Relaxed structures from a DFT study of an N dangling bond (backed by three Al) near the interface of Al2O3 on Al0.25Ga0.75N(0001)

They can include metastable forms and reference structures, such as a clean host or a free molecule. Learned potentials proposed many of the starting structures, and made any amorphous part.

A reaction's end (Al71Ga56H6N75O79), relaxed in HSE06:
287
Lattice="11.4785 0 0 -0.4415 11.47 0 -0.3357 -0.4538 23.5157" pbc="T T T"
N 3.489 0.888 0.016
N 5.577 3.177 0.037
N 2.531 4.002 0.127
N 7.84 5.484 0.079
N 0.797 10.096 0.069
N 0.358 1.687 0.21
N 8.74 2.403 0.158
N 10.971 4.809 0.151
N 4.696 6.3 0.229
N 6.913 8.586 0.186
N 1.734 7.09 0.297
N 10.036 7.845 0.325
N 3.938 9.334 0.267
N 9.108 10.922 0.322
N 6.535 0.162 0.362
Al 5.166 1.459 0.739
Ga 2.184 2.182 0.73
Ga 7.351 3.714 0.687
Ga 10.489 3.016 0.771
Ga 4.32 4.466 0.775
Ga 1.237 5.264 0.831
Ga 9.566 6.002 0.814
Ga 6.536 6.757 0.783
Ga 2.558 10.63 0.767
Ga 10.95 11.342 0.808
Al 8.29 0.723 0.891
Al 3.478 7.583 0.871
Ga 0.347 8.357 0.857
Ga 8.659 9.092 0.895
Al 5.661 9.829 0.873
N 5.164 1.397 2.681
N 2.15 2.172 2.706
N 10.515 2.974 2.719
N 7.394 3.722 2.692
N 4.314 4.49 2.733
N 6.519 6.797 2.741
N 2.546 10.672 2.728
N 8.243 0.686 2.768
N 1.242 5.306 2.778
N 9.608 6.015 2.77
N 3.393 7.565 2.753
N 0.387 8.31 2.799
N 8.719 9.092 2.814
N 5.655 9.887 2.758
N 10.943 11.373 2.753
Al 6.5 0.184 3.337
Al 3.438 0.933 3.343
Ga 5.636 3.195 3.326
Ga 0.363 1.698 3.36
Ga 8.733 2.478 3.36
Ga 2.549 3.976 3.354
Ga 10.948 4.752 3.387
Ga 7.827 5.501 3.359
Ga 4.749 6.285 3.357
Al 1.677 7.05 3.387
Ga 10.062 7.808 3.385
Ga 6.95 8.577 3.409
Ga 3.863 9.371 3.357
Ga 0.803 10.118 3.401
Ga 9.16 10.889 3.396
N 6.52 0.18 5.241
N 3.402 0.898 5.26
N 0.311 1.722 5.317
N 8.781 2.477 5.318
N 5.643 3.215 5.284
N 2.543 3.976 5.305
N 10.925 4.708 5.346
N 7.809 5.543 5.314
N 4.792 6.315 5.315
N 1.662 7.038 5.284
N 10.032 7.839 5.336
N 3.837 9.389 5.306
N 0.822 10.129 5.346
N 9.171 10.839 5.348
N 6.987 8.562 5.359
Ga 8.284 0.68 5.925
Ga 5.174 1.429 5.901
Ga 2.095 2.193 5.949
Al 10.503 2.959 5.949
Ga 7.413 3.734 5.919
Ga 4.319 4.507 5.894
Ga 9.602 6.027 5.922
Al 6.529 6.805 5.91
Ga 3.427 7.583 5.918
Ga 0.344 8.329 5.94
Al 8.733 9.086 5.933
Ga 5.631 9.87 5.914
Al 2.548 10.633 5.927
Ga 11.387 -0.08 5.964
Ga 1.221 5.255 5.953
N 4.27 4.496 7.834
N 6.534 6.807 7.798
N 8.754 9.1 7.828
N 2.566 10.609 7.827
N -0.057 -0.05 7.922
N 8.284 0.706 7.884
N 5.159 1.446 7.853
N 2.058 2.228 7.926
N 10.499 2.905 7.86
N 7.437 3.701 7.871
N 1.251 5.227 7.929
N 9.618 6.013 7.864
N 3.433 7.623 7.871
N 0.348 8.317 7.888
N 5.586 9.877 7.862
Ga 5.627 3.236 8.439
Ga 4.758 6.299 8.413
Ga 6.962 8.618 8.435
Ga 6.501 0.193 8.501
Ga 3.395 0.923 8.51
Al 0.33 1.69 8.543
Al 8.749 2.45 8.459
Al 2.572 3.971 8.48
Ga 10.907 4.719 8.504
Ga 7.842 5.523 8.466
Ga 1.679 7.054 8.507
Ga 10.058 7.794 8.505
Al 3.857 9.38 8.467
Ga 0.809 10.096 8.537
Ga 9.195 10.887 8.499
N 8.776 2.472 10.342
N 4.77 6.279 10.332
N 5.603 3.271 10.375
N 2.652 3.982 10.39
N 7.812 5.536 10.414
N 6.94 8.698 10.369
N 3.855 9.415 10.364
N 9.216 10.884 10.447
N 6.461 0.207 10.463
N 3.367 0.893 10.479
N 0.303 1.683 10.494
N 10.875 4.699 10.474
N 1.694 7.029 10.481
N 10.063 7.76 10.451
N 0.852 10.045 10.502
Ga 7.404 3.716 10.916
Ga 1.234 5.2 10.89
Ga 5.123 1.515 11.025
Al 10.457 2.933 11.04
Al 4.383 4.562 10.984
Ga 6.505 6.866 10.953
Ga 3.496 7.598 10.967
Ga 8.749 9.107 10.997
Al 5.596 9.907 10.98
Ga 8.283 0.689 11.054
Ga 2.084 2.232 11.065
Ga 0.34 8.256 11.143
Al 2.554 10.603 11.109
Ga -0.058 -0.182 11.18
Ga 9.539 6.01 11.169
H 8.322 0.719 12.594
O 7.332 3.365 12.749
O 4.734 4.759 12.749
O 1.149 4.989 12.719
O 6.61 7.343 12.716
O 5.342 9.9 12.721
O 4.734 2.024 12.842
O 3.883 7.477 12.767
O 9.078 8.957 12.818
O 10.402 2.976 12.866
O 2.598 10.792 12.906
O 1.873 2.429 12.987
O 9.008 6.108 13.004
O 0.237 7.875 13.047
O -0.234 10.731 12.985
Al 5.688 3.382 13.626
Al 8.168 7.643 13.551
Al 8.755 2.846 13.745
Al 0.507 3.561 13.667
Al 5.332 8.284 13.684
Al 3.991 6.037 13.793
Al 0.83 6.369 13.784
Al 4.174 10.723 13.821
Al 10.586 9.199 13.937
Al 3.322 2.162 13.98
Al 1.141 11.162 14.191
O 8.69 1.278 14.62
O -0.371 5.352 14.596
O 2.407 6.169 14.642
O 6.973 8.552 14.744
O 5.537 0.397 14.806
O 4.149 3.526 14.842
Al 9.328 5.701 14.795
O 5.109 6.773 14.903
O 4.252 9.297 14.854
O 3.089 0.698 14.997
O 9.02 3.95 15.047
O 9.588 7.597 14.988
O 0.433 0.801 15.065
O 6.688 2.903 15.084
O 0.752 9.654 15.12
O 9.488 10.191 15.105
Al 10.163 0.444 15.261
Al 7.042 1.077 15.427
O 0.837 3.35 15.4
O 7.52 5.845 15.53
Al 8.021 9.527 15.822
Al 6.512 7.234 15.998
Al 7.499 4.132 16.18
Al 4.506 0.749 16.347
Al -0.125 4.736 16.329
Al 2.348 6.343 16.413
O 7.28 10.997 16.377
Al 4.025 9.018 16.539
Al 0.543 1.928 16.558
Al 4.349 3.856 16.584
O 2.508 8.096 16.717
O 10.305 1.272 16.787
O 9.741 5.686 16.817
Al 0.99 9.112 16.768
O 0.733 6.139 16.863
Al 9.644 7.467 16.909
O 6.15 1.303 17.031
O 7.985 8.172 16.977
O 3.824 2.262 17.14
O 5.928 4.407 17.228
O 5.307 7.941 17.207
O 3.257 5.103 17.275
O 10.807 8.775 17.292
O 3.928 10.65 17.277
O -0.214 3.402 17.551
O 8.488 3.699 17.663
Al 7.166 0.239 17.906
Al 9.596 2.376 17.95
O 1.504 1.328 18.001
O 1.562 9.808 18.361
O 8.468 1.085 18.64
Al 9.08 5.239 18.561
Al 3.259 2.238 18.815
O 9.718 7.12 18.857
Al 5.049 7.57 18.925
Al 5.886 4.547 19.047
Al 10.28 9.213 18.963
O 5.892 10.621 19.027
Al 1.512 -0.083 19.101
O 2.095 3.591 19.217
Al 2.916 5.219 19.237
O 3.723 8.712 19.241
O 8.68 10.011 19.199
Al 4.054 10.543 19.181
O -0.644 10.93 19.182
Al 0.26 3.37 19.338
O 4.63 5.912 19.273
O 1.679 6.563 19.348
O 3.398 0.527 19.467
O 10.527 2.07 19.488
O 4.774 3.209 19.544
O 10.658 4.861 19.473
Al 1.933 8.362 19.526
Al 9.827 0.389 19.56
O 7.526 5.098 19.577
Al -0.187 6.579 19.68
Al 7.115 9.54 19.691
O 6.479 7.961 19.799
O 0.111 8.432 19.942
O 1.569 -0.344 21.018
H 6.302 -0.106 21.227
H 6.513 0.606 21.211
O 6.844 2.418 21.204
O 0.547 3.533 21.224
O 3.024 5.05 21.18
O 3.917 10.497 21.168
O 9.26 0.534 21.288
O 3.408 2.21 21.433
Al 5.212 2.957 21.431
O 5.747 4.771 21.44
O 2.022 8.566 21.352
Al 3.168 0.378 21.542
O 9.023 3.826 21.501
Al 7.576 4.994 21.506
O 10.836 6.309 21.458
O 7.266 9.606 21.467
O 8.016 6.808 21.61
O 4.797 7.575 21.604
O 10.022 9.196 21.625
Al 0.461 9.516 21.63
Al 6.618 7.95 21.749
Al 8.422 2.121 21.785
Al 2.237 3.558 21.756
Al 10.641 4.507 21.76
Al 4.421 5.85 21.88
Al 3.637 8.914 21.918
Al 9.616 7.454 22.011
Al 8.736 10.389 22.016
H 0.017 1.214 22.707
H 1.37 6.659 22.794
H 6.238 -0.311 22.856

A reaction's end (Al71Ga56H6N75O79), relaxed in HSE06:
287
Lattice="11.4785 0 0 -0.4415 11.47 0 -0.3357 -0.4538 23.5157" pbc="T T T"
N 3.489 0.888 0.016
N 5.577 3.177 0.037
N 2.531 4.002 0.127
N 7.84 5.484 0.079
N 0.797 10.095 0.069
N 0.358 1.687 0.21
N 8.74 2.403 0.158
N 10.971 4.808 0.151
N 4.695 6.3 0.229
N 6.913 8.586 0.186
N 1.734 7.089 0.298
N 10.035 7.844 0.325
N 3.938 9.334 0.267
N 9.108 10.922 0.322
N 6.534 0.162 0.362
Al 5.166 1.459 0.739
Ga 2.184 2.182 0.731
Ga 7.351 3.714 0.687
Ga 10.489 3.016 0.771
Ga 4.319 4.466 0.775
Ga 1.237 5.263 0.831
Ga 9.566 6.002 0.814
Ga 6.536 6.756 0.783
Ga 2.558 10.63 0.767
Ga 10.95 11.341 0.808
Al 8.29 0.723 0.891
Al 3.478 7.583 0.871
Ga 0.347 8.357 0.857
Ga 8.659 9.092 0.895
Al 5.661 9.829 0.873
N 5.164 1.397 2.681
N 2.15 2.172 2.707
N 10.515 2.973 2.719
N 7.394 3.722 2.692
N 4.314 4.49 2.733
N 6.519 6.797 2.741
N 2.546 10.672 2.728
N 8.242 0.686 2.768
N 1.242 5.306 2.778
N 9.607 6.015 2.77
N 3.392 7.565 2.753
N 0.387 8.309 2.8
N 8.719 9.092 2.814
N 5.655 9.887 2.758
N 10.943 11.373 2.753
Al 6.5 0.183 3.337
Al 3.437 0.933 3.343
Ga 5.636 3.194 3.326
Ga 0.363 1.698 3.36
Ga 8.733 2.477 3.36
Ga 2.549 3.976 3.355
Ga 10.947 4.752 3.388
Ga 7.827 5.5 3.359
Ga 4.749 6.285 3.357
Al 1.677 7.05 3.387
Ga 10.062 7.808 3.385
Ga 6.95 8.576 3.409
Ga 3.863 9.371 3.357
Ga 0.803 10.118 3.401
Ga 9.16 10.889 3.396
N 6.519 0.179 5.24
N 3.401 0.898 5.26
N 0.311 1.722 5.317
N 8.781 2.477 5.318
N 5.643 3.214 5.284
N 2.543 3.976 5.305
N 10.925 4.708 5.346
N 7.809 5.543 5.314
N 4.792 6.315 5.315
N 1.661 7.038 5.284
N 10.032 7.839 5.336
N 3.837 9.389 5.306
N 0.822 10.129 5.346
N 9.17 10.838 5.348
N 6.987 8.562 5.359
Ga 8.284 0.68 5.925
Ga 5.174 1.429 5.901
Ga 2.095 2.192 5.949
Al 10.503 2.958 5.949
Ga 7.413 3.733 5.919
Ga 4.319 4.506 5.894
Ga 9.602 6.027 5.922
Al 6.529 6.805 5.91
Ga 3.427 7.583 5.918
Ga 0.344 8.329 5.94
Al 8.733 9.086 5.932
Ga 5.631 9.87 5.913
Al 2.548 10.633 5.927
Ga 11.387 -0.08 5.964
Ga 1.221 5.254 5.953
N 4.27 4.496 7.834
N 6.533 6.806 7.798
N 8.753 9.1 7.828
N 2.566 10.608 7.827
N -0.058 -0.05 7.922
N 8.284 0.706 7.884
N 5.159 1.446 7.853
N 2.058 2.228 7.925
N 10.498 2.905 7.86
N 7.437 3.7 7.871
N 1.251 5.227 7.929
N 9.618 6.012 7.864
N 3.433 7.623 7.87
N 0.348 8.317 7.888
N 5.585 9.877 7.861
Ga 5.627 3.235 8.438
Ga 4.758 6.299 8.413
Ga 6.962 8.618 8.435
Ga 6.501 0.193 8.5
Ga 3.395 0.922 8.509
Al 0.33 1.69 8.543
Al 8.748 2.45 8.459
Al 2.572 3.971 8.48
Ga 10.907 4.719 8.504
Ga 7.841 5.523 8.466
Ga 1.679 7.054 8.507
Ga 10.057 7.794 8.504
Al 3.857 9.38 8.467
Ga 0.809 10.096 8.537
Ga 9.194 10.887 8.499
N 8.776 2.471 10.342
N 4.77 6.278 10.332
N 5.603 3.27 10.374
N 2.652 3.981 10.39
N 7.812 5.536 10.414
N 6.94 8.698 10.369
N 3.854 9.415 10.364
N 9.216 10.884 10.446
N 6.461 0.207 10.462
N 3.367 0.893 10.479
N 0.303 1.683 10.493
N 10.875 4.699 10.474
N 1.694 7.029 10.48
N 10.062 7.759 10.451
N 0.852 10.044 10.502
Ga 7.404 3.716 10.916
Ga 1.233 5.2 10.889
Ga 5.122 1.514 11.025
Al 10.457 2.933 11.04
Al 4.383 4.561 10.983
Ga 6.505 6.866 10.953
Ga 3.496 7.597 10.966
Ga 8.748 9.107 10.997
Al 5.596 9.907 10.98
Ga 8.282 0.689 11.054
Ga 2.083 2.231 11.064
Ga 0.34 8.255 11.143
Al 2.554 10.603 11.109
Ga -0.058 -0.182 11.18
Ga 9.539 6.01 11.169
H 8.319 0.717 12.594
O 7.332 3.364 12.749
O 4.734 4.759 12.749
O 1.149 4.989 12.718
O 6.61 7.343 12.716
O 5.342 9.9 12.72
O 4.734 2.024 12.842
O 3.882 7.477 12.767
O 9.077 8.957 12.818
O 10.402 2.976 12.866
O 2.598 10.792 12.906
O 1.873 2.429 12.986
O 9.008 6.108 13.003
O 0.237 7.875 13.047
O -0.234 10.73 12.985
Al 5.688 3.381 13.625
Al 8.168 7.643 13.55
Al 8.755 2.846 13.745
Al 0.507 3.561 13.666
Al 5.332 8.284 13.684
Al 3.991 6.037 13.792
Al 0.83 6.369 13.784
Al 4.174 10.722 13.82
Al 10.586 9.199 13.937
Al 3.322 2.161 13.979
Al 1.14 11.162 14.191
O 8.69 1.278 14.62
O -0.371 5.352 14.596
O 2.407 6.169 14.642
O 6.973 8.552 14.744
O 5.537 0.398 14.806
O 4.15 3.525 14.842
Al 9.328 5.701 14.795
O 5.109 6.773 14.903
O 4.252 9.297 14.853
O 3.089 0.698 14.997
O 9.021 3.95 15.047
O 9.588 7.597 14.987
O 0.433 0.801 15.065
O 6.688 2.903 15.084
O 0.752 9.654 15.12
O 9.488 10.191 15.105
Al 10.163 0.443 15.261
Al 7.042 1.077 15.426
O 0.838 3.349 15.399
O 7.52 5.844 15.53
Al 8.021 9.527 15.822
Al 6.511 7.233 15.998
Al 7.499 4.132 16.179
Al 4.506 0.749 16.346
Al -0.125 4.735 16.329
Al 2.348 6.343 16.413
O 7.28 10.997 16.376
Al 4.025 9.018 16.539
Al 0.543 1.927 16.558
Al 4.349 3.856 16.584
O 2.508 8.096 16.717
O 10.305 1.272 16.786
O 9.741 5.686 16.817
Al 0.99 9.111 16.768
O 0.734 6.138 16.863
Al 9.644 7.466 16.909
O 6.15 1.303 17.031
O 7.985 8.172 16.976
O 3.824 2.262 17.14
O 5.928 4.407 17.227
O 5.306 7.941 17.207
O 3.257 5.103 17.275
O 10.807 8.775 17.292
O 3.927 10.65 17.277
O -0.214 3.401 17.55
O 8.488 3.698 17.662
Al 7.166 0.239 17.905
Al 9.597 2.376 17.949
O 1.504 1.328 18.001
O 1.562 9.808 18.361
O 8.468 1.085 18.64
Al 9.08 5.238 18.56
Al 3.259 2.237 18.815
O 9.718 7.12 18.857
Al 5.049 7.57 18.924
Al 5.885 4.547 19.046
Al 10.28 9.213 18.963
O 5.892 10.622 19.027
Al 1.511 -0.083 19.101
O 2.095 3.591 19.216
Al 2.916 5.219 19.237
O 3.722 8.712 19.241
O 8.68 10.011 19.2
Al 4.054 10.543 19.181
O -0.644 10.929 19.182
Al 0.26 3.37 19.338
O 4.63 5.912 19.273
O 1.679 6.564 19.348
O 3.398 0.527 19.467
O 10.526 2.07 19.488
O 4.774 3.208 19.544
O 10.658 4.861 19.472
Al 1.932 8.362 19.526
Al 9.828 0.389 19.56
O 7.526 5.098 19.577
Al -0.187 6.579 19.68
Al 7.115 9.54 19.692
O 6.479 7.961 19.799
O 0.111 8.432 19.942
O 1.569 -0.344 21.018
H 6.3 -0.101 21.227
H 6.512 0.61 21.209
O 6.845 2.421 21.205
O 0.547 3.533 21.224
O 3.024 5.05 21.18
O 3.917 10.497 21.167
O 9.26 0.534 21.288
O 3.407 2.21 21.433
Al 5.212 2.957 21.431
O 5.747 4.771 21.44
O 2.022 8.567 21.352
Al 3.167 0.378 21.541
O 9.023 3.826 21.501
Al 7.576 4.993 21.506
O 10.836 6.308 21.458
O 7.264 9.607 21.467
O 8.016 6.808 21.61
O 4.797 7.575 21.604
O 10.022 9.196 21.625
Al 0.461 9.516 21.63
Al 6.618 7.95 21.749
Al 8.422 2.122 21.785
Al 2.237 3.558 21.756
Al 10.641 4.508 21.76
Al 4.421 5.85 21.88
Al 3.636 8.914 21.918
Al 9.616 7.453 22.011
Al 8.735 10.389 22.016
H 0.017 1.214 22.707
H 1.369 6.658 22.794
H 6.238 -0.312 22.856
